{"formula": "TaPd4In", "sg": "C2/m", "xc": "DFT (r2SCAN)", "shear elastic modulus [GPa]": 33.2, "Young's modulus E [GPa]": 92.6, "negative ratio of transverse to axial strain": 0.39, "crystal density [g/cm3]": 12.4, "bulk modulus under hydrostatic loading [GPa]": 117, "universal elastic anisotropy index": 19}
{"formula": "TlSrLaBr6", "sg": "P-31c", "xc": "r2SCAN+rVV10", "V_zz at the Tl nucleus [×10²¹ V/m²]": 2.90, "thallium electric field gradient (EFG) asymmetry parameter": 0.00, "V_zz at the Sr nucleus [×10²¹ V/m²]": 1.18, "strontium electric field gradient (EFG) asymmetry parameter": 0.00, "absolute value of the nuclear quadrupole coupling constant of strontium [MHz]": 8.67, "highest-frequency Sr NQR line [MHz]": 1.45}
{"formula": "K2UO2S2", "sg": "C2/m", "xc": "r2SCAN shifted to the HSE06 gap", "589 nm refractive index along an indicatrix axis inclined at 18° to a": 1.95, "589 nm refractive index for polarization 12° off the c-axis": 2.20, "refractive index for 589 nm light polarised parallel to the b-axis": 2.53}
{"formula": "La3Au2Zn4", "sg": "C2/m", "xc": "DFT (r2SCAN)", "unscreened Drude plasma frequency ħω_p [eV]": 3.99, "lowest principal unscreened plasma frequency [eV]": 3.66, "lowest plasmon excitation energy [eV]": 12.29, "plasmonic quality factor −ε_1/ε_2 at 633 nm": 0.79, "α_s (opaque sample) [%]": 33, "VLT (10 nm film) [%]": 36}
{"formula": "C2H6AlF4N5", "sg": "Fdd2", "xc": "r2SCAN+rVV10", "energy above the convex hull [meV per atom]": 91, "energy of cohesion [eV per atom]": 4.57, "crystal density [g/cm3]": 2.05}
{"formula": "Ca2LaRh9", "sg": "R-3m", "xc": "DFT (r2SCAN)", "spectral extent of optical hyperbolicity [eV]": 0.00, "interband ε_2 averaged over 800–2500 nm": 60}
{"formula": "K3La2PrO6", "sg": "C2/m", "xc": "r2SCAN shifted to the HSE06 gap", "static index of refraction (electronic only)": 1.84, "high-frequency dielectric constant": 3.38, "index of refraction at 589 nm": 1.87, "birefringence in the long-wavelength limit": 0.094, "refractive-index anisotropy at 589 nm": 0.102, "Abbe's number": 36}
{"formula": "Cs6BaBr8", "sg": "R-3", "xc": "r2SCAN+rVV10 shifted to the HSE06 gap", "direct-transition absorption onset at α = 1 × 10⁴ cm⁻¹ [eV]": 5.44, "calculated onset–gap separation (E_onset − E_gap) [eV]": 0.07, "direct-transition absorption onset at α = 10 × 10⁴ cm⁻¹ [eV]": 6.09, "α_direct at λ = 589 nm [per μm]": 0.00, "limiting efficiency of a 0.5-micrometre-thick solar cell based on the direct absorption spectrum [%]": 0.0}